First-principles data

the gas-phase reaction Al(CH3CH(CH2)CH3)2(acac) → Al(CH3CH(CH2)CH3)2 + acac (acac: acetylacetonate) was studied in RPBE//PBE0-D3(BJ) (remark: not checked against measurements), where its ΔH_rxn at 298 K equals 481.4 kJ/mol.
an additional aluminum atom in the amorphous Ta₂O₅ matrix (EF − E_VBM = Eg/2) was studied in PBEsol on r2SCAN geometries (remark: not checked against measurements; a learned potential made the glass), where its thermodynamically stable charge state equals 3 e.
the aqueous cleavage of the Si-O bond of Si(CH3)2(OH)-OH (a cluster model of a low-k organosilicate) by F⁻ (3 further explicit waters, etchant at 1 mol/L, associative path) was studied in ωB97M-V/C-PCM//B3LYP-D4 (remark: this method missed its lab check), where its Gibbs free energy barrier at 25 °C (largest rise from the reactants or any preceding minimum) equals 89.0 kJ/mol and its per-bond log10 TST rate (rate in s⁻¹) for 1 M etchant at T = 25 °C equals -2.8.
Within rev-vdW-DF2 with spin-orbit coupling, a 5-layer stack of MoS2 in AbA CaC BcB CbC BaB stacking (stacking notation starts at the bottom, capitals mark anions) (remark: not checked against measurements) is found to have a site-averaged electrostatic potential difference φ_2 − φ_1 (layers indexed bottom to top) of 71.2 mV, a site-averaged electrostatic potential difference φ_3 − φ_2 (layers indexed bottom to top) of 61.6 mV, a site-averaged electrostatic potential difference φ_4 − φ_3 (layers indexed bottom to top) of -0.1 mV and a site-averaged electrostatic potential difference φ_5 − φ_4 (layers indexed bottom to top) of -69.7 mV.
an isolated neutral Si–Ir atom pair (lowest state found, impact parameter b = 0, vs. Ecm) was studied in scalar-relativistic Hartree-Fock (remark: not checked against measurements; lacks spin-orbit coupling, which matters here), where its closest-approach distance at 1 eV equals 1.764 Å, its closest-approach distance at 3 eV equals 1.675 Å, its closest-approach distance at 10 eV equals 1.503 Å, its closest-approach distance at 30 eV equals 1.293 Å, its closest-approach distance at 100 eV equals 1.041 Å and its closest-approach distance at 300 eV equals 0.806 Å.
the reaction Co(EtCp)* → Co* + (EtCp)* on Si-terminated CoSi2(111) was studied in optB88-vdW//rev-vdW-DF2 (remark: this method puts whole depositions too far uphill), where its reaction energy relative to isolated adsorbed species, without coadsorbate interactions equals 1.07 eV.
Within DFT (r2SCAN), polar orthorhombic (Pca21) Hf₀.₅Zr₀.₅O₂ with Lu on 6.25% of the cation sites and Ta on 6.25% of the cation sites (fully relaxed, single Hf₁₄Zr₁₄Lu₂Ta₂O₆₄ SQS) (remark: not checked against measurements) is found to have a lattice constant a of 5.267 Å, a lattice parameter b of 5.053 Å and a c-axis lattice constant of 5.081 Å.
polar orthorhombic ZrO₂ (space group 29) with cation-site Er at 6.25% and compensating O vacancies on 1.56% of the O sublattice ((111) layer biaxially strained by -2%, one Zr₃₀Er₂O₆₃ quasirandom cell, no configurational averaging) was studied in DFT (LDA) (remark: not checked against measurements), where its lattice constant a equals 5.171 Å, its lattice parameter b equals 4.997 Å and its c-axis lattice constant equals 5.038 Å.
Si-terminated ZrSi₂(021) with one Zr atom 4.3 Å below the surface replaced by Sb (axes c < a < b) was studied in BEEF-vdW on rescaled rev-vdW-DF2 geometries (remark: the same calculation in rev-vdW-DF2 missed its lab check on pure metals), where its substitution energy E_sub with SbH₃ gas minus 3/2 H₂ as the Sb reservoir and solid Zr as the Zr reservoir equals 3.82 eV.
Within ωB97X-D3(BJ), gaseous IrCl2(NH2) (name: amidodichloroiridium) is found to have a charge on the Ir atom from Hirshfeld population analysis (HPA) of 0.17 e, a Hirshfeld atomic charge of each Cl of -0.14 e and a Hirshfeld fragment charge of the amide (NH2) ligand of 0.12 e.
substitutional N on the O site in amorphous Ga-Zn-O (Ga:Zn = 2:1) (at the oxygen site whose three bonds to gallium measured 1.87, 1.90 and 1.94 Å before defect formation) was studied in DFT (r2SCAN) (remark: a learned potential made the glass; not checked against measurements, and a related check on crystals missed; one site in one model), where its (+/-) CTL above the VBM equals 0.50 eV.
a short-circuited TiN(111)/Al₀.₆₇Sc₀.₃₃N(0001)/TiN(111) capacitor with a wurtzite film and Ti-terminated electrodes (8 cation planes thick, ordered alloy with zigzag chains of the rarer cation, rock-salt TiN strained to fit the film, abrupt single-domain model, with 1/3 N removed for each outermost cation at its top interface, polarized toward the top interface) was studied in r2SCAN+rVV10 (remark: not checked against measurements; the electrode is strained by up to 5.6%), where its top-interface CBO shift from the stoichiometric-interface value equals -1.18 eV.
Within harmonic transition-state theory on RPBE//rev-vdW-DF2, *BH₂ → *BH + *H over Mo(321) is found to have a log10 of the forward rate coefficient in s⁻¹ at 200 °C of 10.2, a log10 of the forward rate coefficient in s⁻¹ at 300 °C of 10.7, a log10 of the forward rate coefficient in s⁻¹ at 400 °C of 11.1 and a log10(k_rev/s⁻¹) at 300 °C, per site at unit coverages of 8.9.
the second intermediate in the aqueous cleavage of the In-O bond of In(OH)2(H2O)-OIn(OH)2(H2O) (a cluster model of In2O3) by H2O2 (keeping its O-O bond) (3 further explicit waters, etchant at 1 mol/L, a path on which the metal first binds the new group; at this point: with the bond whole and a new group other than water on the metal) was studied in B3LYP-D4/C-PCM, where its In–O distance to the leaving group equals 2.192 Å.
Within PBE0-D3(BJ), gaseous AlH2(SiH3) is found to have a molecular dipole of 0.22 D, an E(HOMO) of -7.61 eV, a calculated ΔE_HOMO-LUMO of 5.49 eV, a ZPVE of 96.1 kJ/mol, a standard entropy S° at 298 K of 303 J/(mol K) and a harmonic frequency of the mode with the highest IR intensity of 763 cm^-1.
the R3m phase of InGaZnO₄ with antimony impurities occupying 6.25% of the gallium lattice sites (7.7×10²⁰ per cm³) (host crystal with unmixed Ga and Zn layers at its undoped r2SCAN lattice constants, regularly spaced neutral dopants, without spin-orbit effects) was studied in DFT (r2SCAN) (remark: not checked against measurements), where its calculated average position of the impurity-derived gap band with respect to the valence band top equals 1.57 eV, its calculated energy of the in-gap impurity band bottom with respect to the valence band edge equals 1.20 eV, its calculated upper edge of the in-gap impurity band relative to the VBM equals 1.65 eV, its in-gap impurity band filling equals 100 %, its proportion of the impurity-induced gap states residing on antimony equals 28 % and its contribution from the neighbours of Sb to the impurity band in the band gap equals 44 %.
Within HSE06-D3(BJ)//r2SCAN+rVV10, the reaction O-H* + Hf(NMe2)4 → O-Hf(NMe2)3* + HNMe2 (with further changes of bonds; Hf(NMe2)4 = tetrakis(dimethylamido)hafnium) on a-Si₂N₂O (NH₂: 1.7 nm⁻², OH: 3.4 nm⁻², NH: 3.4 nm⁻²) (1.18 nm² periodic slab model) (remark: r2SCAN+rVV10 missed its lab check on barriers; crowded by its periodic images; its edge-sharing tetrahedra may be unusually reactive; one patch of a glass that a learned potential made; the adsorbed molecule has a nearly broken bond; the slab has a lower form) is found to have an Ea from the adsorbed state of 0.05 eV.
Within HSE06 + Boltzmann transport with a constant mean free path, inverse perovskite InTi₃C (r²SCAN geometry) (remark: the same calculation in r2SCAN missed its lab check) is found to have an apparent charge-carrier density from the modulus of the mean Hall constant at 295 K of 2.62 ×10²² cm⁻³ and a Hall-effect mobility at 295 K per nm of carrier mean free path of 1.41 cm2/V·s.
Within RPBE-D3//r2SCAN+rVV10, 2,2,6,6-tetramethyl-3,5-heptanedione (enol) adsorbed on hydroxylated monoclinic ZrO2(-111), with 4.5 bridging OH per nm² (non-dissociative adsorption, θ = 0.56 nm⁻²) (remark: not checked against measurements; at best metastable, as a reacted form is lower in r2SCAN+rVV10) is found to have an adsorbate binding energy Eb (more negative = stronger binding) of -1.05 eV.
MAX-phase AlTi₂N (r²SCAN geometry) was studied in hybrid DFT (HSE06), where its areal ballistic conductance for transport normal to the (0001) plane equals 0.472 ×10¹⁵ S/m², its areal ballistic conductance for transport normal to the (101̄0) plane equals 0.508 ×10¹⁵ S/m², its areal ballistic conductance for transport normal to the (112̄0) plane equals 0.509 ×10¹⁵ S/m² and its areal ballistic conductance for transport normal to the (101̄1) plane equals 0.521 ×10¹⁵ S/m².
CH₄/aminated m-HfO₂(001) (3.8 μ-NH₂ and 3.8 μ-OH per nm²) (non-dissociative adsorption, θ = 0.95 nm⁻²) was studied in rev-vdW-DF2//r2SCAN+rVV10 (remark: not checked against measurements; the surface is metastable, as it has a lower form), where its adsorbate binding energy Eb (more negative = stronger binding) equals -0.17 eV.
Within r2SCAN-D4/SMD//B3LYP-D4, Si–H bond cleavage in Si(OH)F₂-H by H2O in aqueous solution (in neat water with 3 additional explicit waters, associative route) (remark: this method missed its lab check; the change with temperature is unreliable) is found to have a common logarithm of the transition-state theory (TST) rate per bond per second in pure water at 80 °C of 3.8 and a common logarithm of the transition-state theory (TST) rate per bond per second in pure water at 160 °C of 4.1.
Within binary-encounter-Bethe (BEB) theory on Hartree-Fock orbitals with an ωB97M-V threshold, gaseous GeMe2I2 (name: diiododimethylgermane) (remark: not checked against measurements) is found to have a peak electron-impact TICS of 19.3 Å² and an electron energy E_max at peak ionization cross section of 60 eV.
Within DFT-PBEsol, C on the Si site at the (101) twin boundary in C54 TiSi₂ (areal solute density 1/0.80 nm⁻², indices referred to a cell with a < b < c) (remark: not checked against measurements) is found to have a solute-induced change in the work of separation per solute atom in the Rice-Wang model, lowest-energy site on either fracture surface (negative = embrittling) of -1.01 eV.
Within PBEsol ΔSCF on r2SCAN+rVV10 geometries, a C atom (bonded to 3 H and C) of intact adsorbed EtOH on TiN(100) (clean surface) (surface concentration Γ = 0.86 nm⁻²) (remark: not checked against measurements; the hole is probably overscreened in this small cell) is found to have a core-level C 1s binding-energy shift (relative to C bonded to 3 H and C in gaseous EtOH, after adding the adsorbate-free surface's work function) of -1.58 eV.
gaseous TiF4(thf) (name: tetrafluoro(tetrahydrofuran)titanium) was studied in ωB97X-D3(BJ), where its largest fluorine–titanium–oxygen bond angle equals 179 °.
Within DFT (r2SCAN), Ge:Bi (Fd-3m, [Bi] = 2.0×10²⁰ cm⁻³, 0.463% of Ge sites) (non-SOC calculation, ordered array of neutral impurities, host at its undoped r2SCAN lattice constants, conduction band edge defined at L) (remark: the same calculation in HSE06 missed its lab check) is found to have an optical band gap widening of the undoped host with the same number of electrons in the rigid-band model of 0.300 eV, an optical effective mass of the undoped host in the rigid-band approximation at the same electron concentration of 0.135 mₑ and an unscreened plasma energy Ep for an equal density of conduction electrons in the frozen band structure of the undoped crystal of 1.44 eV.
Rh(111) with adsorbed SiHOC(CH₃)(CHC(CH₃)(O)) was studied in rev-vdW-DF2, where its Bader net charge Q_ads equals 0.23 e, its adsorption-induced work function change at a coverage of one adsorbate per 1.01 nm² equals -0.65 eV and its highest harmonic vibrational frequency of the adsorbate equals 3050 cm^-1.
Within ωB97M-V without VV10//ωB97X-D3(BJ), gaseous YBr2 (name: yttrium dibromide) is found to have a μ_tot of 2.80 D.
Within RPBE//rev-vdW-DF2, cyclo[CCCH₂CH₂CHCCH₂CH]_ad → CCH₂CH₂CHCCH₂CHC_ad on the (211) surface of Ir is found to have an Ea from the adsorbed reactant of 0.87 eV.
Within ωB97M-V/SMD//B3LYP-D4, the first transition state along the NH₃-mediated Si–Ge hydrolysis pathway of an aqueous Si(GeH₃)(OH)₂-GeH₃ cluster representing SiGe (3 further explicit waters, etchant at 1 mol/L, associative path; at this point: Si-O forms) is found to have a WBI of the Si–Ge bond to the leaving group of 0.89, an intrinsic atomic orbital (IAO) charge on the Si center of 1.20 e, a q_IAO(leaving Ge) of 0.13 e and a WBI of the forming Si–O bond of 0.27.
Within LAK on r2SCAN geometries, a Zn atom (bonded to 4 O; to 5 O without the defect; 2.57 Å from the defect) at an O vacancy (charge +2; the missing O was bonded to 2 In and 2 Zn; nearest metals Zn at 2.1 Å, In at 2.3 Å, In at 2.4 Å, Zn at 2.6 Å and Ga at 3.2 Å) in amorphous InGaZnO4 (remark: such values missed their lab check; a learned potential made the glass) is found to have a C_Q (e²qQ/h) of ⁶⁷Zn of 23.8 MHz.